Computed values

We ran r²SCAN on NaTl2 [I4/mmm] and found that its average QTAIM charge of Na is 0.78 e and its average QTAIM charge of Tl is -0.39 e.